First-principles data

Formula  Space group  Method  Result
RbTlGeO2S  P-1  r2SCAN  me* 2.00 m0
NbSe2Br2  C2/m  r²SCAN+rVV10 shifted to the HSE06 gap  calculated absorption onset relative to the band gap 0.10 eV; direct absorption edge (α = 10 μm⁻¹) 3.21 eV; direct absorption coefficient at 589 nm 2.0 per μm; η_max of an ideal 0.5 μm thick solar cell (direct transitions only) 20.5 %
Ni4PdIn  F-43m  r2SCAN  reflectivity at 450 nm 56 %; reflectivity at 550 nm 60 %; reflectivity at 633 nm 63 %; reflectivity at 650 nm 64 %
MgZr2Mn  P4/mmm  r2SCAN  zz component of the Mg electric-field-gradient tensor in its principal axis system -1.60 ×10²¹ V/m²; η of the EFG at Mg 0.00; Mg quadrupolar coupling constant CQ (absolute value) 7.71 MHz; frequency of the uppermost Mg NQR line 2.31 MHz; zz component of the Zr electric-field-gradient tensor in its principal axis system -2.51 ×10²¹ V/m²; η of the EFG at Zr 0.00